First-principles data

Q: What does DD-RSH-CAM give for a substitutional Gd impurity at the Mo site (GdMo) in hexagonal molybdenum(IV) telluride (remark: a charge may not be stable; this method missed its lab check; 4f levels left out)?
A: The charge-state transition level (2-/3-) referenced to the VBM is 1.06 eV and the charge-state transition level (2-/3-) under the CBM is 0.08 eV.

Q: What does DD-r2SCAN give for the C–Lu complex (CO–LuHf) in monoclinic hafnium dioxide (lowest formation energy configuration for each q) (remark: not checked against measurements)?
A: The charge-state transition level (2+/0) referenced to the VBM is 3.54 eV, the ∂(ε(+2/0) − E_VBM)/∂P is 21 meV/GPa and the d(E_C − E_T)/dp, +2/0 level is -14 meV/GPa.

Task: estimate the DD-r2SCAN result for interstitial Rh in α-Al2O3 [R-3c] (in its lowest form at each charge) (remark: not checked against measurements).
Answer: charge-state transition level (3+/2+) referenced to the VBM 4.31 eV, ∂(ε(+3/+2) − E_VBM)/∂P -9 meV/GPa and d(E_C − E_T)/dp, +3/+2 level 59 meV/GPa

Task: estimate the DFT-r2SCAN result for the Zr–H complex (Zr_Si–H_i) in α-quartz silicon dioxide (lowest formation energy configuration for each q) (remark: not checked against measurements).
Answer: charge-state transition level (+/-) referenced to the VBM 3.99 eV, ∂(ε(+1/-1) − E_VBM)/∂P 37 meV/GPa and d(E_C − E_T)/dp, +1/-1 level 56 meV/GPa

Q: What does r2SCAN with HSE06 band edges give for Ag on Zr's site in HfZrO4 [Cmmm] (remark: less sure for a partly filled d or f shell; the host's gap may be too narrow)?
A: The charge-state transition level (-/2-) referenced to the VBM is 2.02 eV, the charge-state transition level (-/2-) under the CBM is 3.28 eV, the charge-state transition level (2-/3-) referenced to the VBM is 2.69 eV and the charge-state transition level (2-/3-) under the CBM is 2.60 eV.

Task: estimate the DD-r2SCAN result for the Sc–Sc complex (ScSi–ScSi) in 4H-carborundum [P6_3mc] (kk configuration on Si sites, total magnetic moment 0 μ_B for q = 0 and 1 μ_B for q = -1, metastable configuration for q = -1) (remark: the spin is unsure; may be a broken-symmetry spin state).
Answer: charge-state transition level (0/-) referenced to the VBM 0.69 eV and charge-state transition level (0/-) under the CBM 2.81 eV

Task: estimate the r2SCAN+rVV10 with HSE06 band edges result for a substitutional Si impurity at the Te site (SiTe) in BiSbTe3 [P2/m] (ordered alloy, Wyckoff 2n, coordinated by 1 Sb and 2 Bi at an average distance of 3.04 Å) (remark: an unsure finite-size correction; spin-orbit coupling matters here, and is left out; this method missed its lab check).
Answer: charge-state transition level (0/2-) referenced to the VBM 0.17 eV and charge-state transition level (0/2-) under the CBM 0.43 eV

Q: What does r2SCAN+rVV10 with HSE06 band edges give for a substitutional Cl impurity at the Sb site (ClSb) in AlGaSb2 [P-4m2] (alloy with ordered site occupancies) (remark: spin-orbit coupling matters here, and is left out; a charge may not be stable)?
A: The charge-state transition level (0/-) referenced to the VBM is 1.05 eV and the charge-state transition level (0/-) under the CBM is 0.04 eV.

Q: What does DFT-r2SCAN give for the O vacancy (VO) in rutile stannic oxide [P4_2/mnm] (net magnetization 0 μB (q = +2), 1 μB (q = +1)) (remark: this method missed its lab check)?
A: The charge-state transition level (2+/+) referenced to the VBM is 1.41 eV and the charge-state transition level (2+/+) under the CBM is 0.36 eV.

Q: What does DFT-r2SCAN give for Ge on Si's site next to interstitial C in diamond cubic Si [Fd-3m] (net spin 1 μB at charge +1 and 0 μB at charge 0) (remark: this method missed its lab check)?
A: The charge-state transition level (+/0) referenced to the VBM is 0.13 eV and the charge-state transition level (+/0) under the CBM is 0.65 eV.

Q: What does DFT-r2SCAN give for C on O's site next to Ga on Zr's site in monoclinic ZrO2 [P21/c] (in its lowest form at each charge) (remark: not checked against measurements)?
A: The charge-state transition level (2+/+) referenced to the VBM is 2.45 eV, the ∂(ε(+2/+1) − E_VBM)/∂P is -8 meV/GPa and the d(E_C − E_T)/dp, +2/+1 level is 9 meV/GPa.

Task: estimate the DFT-HSE06 result for a substitutional W impurity at the Al site (WAl) in Al3InP4 [P-43m] (alloy with ordered site occupancies) (remark: spin-orbit coupling matters here, and is left out; less sure for a partly filled d or f shell; a charge may not be stable; the host's gap may be too narrow).
Answer: charge-state transition level (2+/+) referenced to the VBM 0.20 eV and charge-state transition level (2+/+) under the CBM 2.20 eV

Task: estimate the DD-r2SCAN result for the Ga–In complex (GaGe–InGe) in diamond-cubic germanium (net magnetization 1 μB (q = -1), 0 μB (q = -2)) (remark: the pair isn't bound at some charges).
Answer: charge-state transition level (-/2-) referenced to the VBM 0.38 eV and charge-state transition level (-/2-) under the CBM 0.32 eV